RuPt8 (space group I4/mmm), (110) surface, 11.7 Å film; DFT (r2SCAN); mean distance to the nearest neighbour 2.703 Å; distance between the film's outermost nuclei 9.698 Å; shortest distance between two atoms 2.663 Å
SrInP (space group P4/nmm), (100) surface, 10.7 Å film; DFT (r2SCAN); mean distance to the nearest neighbour 2.641 Å; distance between the film's outermost nuclei 8.715 Å; shortest distance between two atoms 2.403 Å
AsC2InV4 (space group P-6m2), (11-20) facet, thickness t = 7.6 Å; DFT (r2SCAN); mean distance to the nearest neighbour 2.149 Å; distance between the film's outermost nuclei 6.980 Å; shortest distance between two atoms 1.894 Å
Cu2InRh (space group I-4m2), (100) facet, thickness t = 7.8 Å; DFT (r2SCAN); mean distance to the nearest neighbour 2.598 Å; distance between the film's outermost nuclei 6.300 Å; shortest distance between two atoms 2.554 Å
Mo2Pt5Rh2 (space group C2/m), (100) facet, thickness t = 16.5 Å; DFT (r2SCAN); mean distance to the nearest neighbour 2.677 Å; distance between the film's outermost nuclei 15.02 Å; shortest distance between two atoms 2.589 Å
Cu2Ge (space group P4/nmm), (001) facet, thickness t = 11.9 Å; DFT (r2SCAN); mean distance to the nearest neighbour 2.501 Å; distance between the film's outermost nuclei 9.607 Å; shortest distance between two atoms 2.417 Å
Ag2Cu2In (space group R-3m), (10-11) surface, 5.0 Å film; DFT (r2SCAN); mean distance to the nearest neighbour 2.575 Å; distance between the film's outermost nuclei 3.677 Å; shortest distance between two atoms 2.412 Å
ordered Ba0.5Sr0.25Ca0.25 (space group P4mm), (110) facet, thickness t = 10.1 Å; DFT (r2SCAN); mean distance to the nearest neighbour 4.022 Å; distance between the film's outermost nuclei 7.185 Å; shortest distance between two atoms 3.905 Å
BrCuINa (space group P3m1), (11-20) facet, thickness t = 4.3 Å; hybrid DFT (HSE06); mean distance to the nearest neighbour 2.529 Å; distance between the film's outermost nuclei 2.526 Å; shortest distance between two atoms 2.406 Å
AuPt5V4 (space group P4/mmm), (101) facet, thickness t = 10.7 Å; DFT (r2SCAN) (remark: doubtful); mean distance to the nearest neighbour 2.610 Å; distance between the film's outermost nuclei 10.08 Å; shortest distance between two atoms 2.495 Å
Hf2S8SnV (space group P2/m), nanosheet, 2L; r2SCAN+D3(BJ); mean distance to the nearest neighbour 2.459 Å; height between the outermost atoms 9.076 Å; mean spacing of the layers 5.898 Å
Ca2Pb (space group Pnma), (100) surface, 7.4 Å film; DFT (PBEsol); mean distance to the nearest neighbour 3.191 Å; distance between the film's outermost nuclei 6.645 Å; shortest distance between two atoms 3.061 Å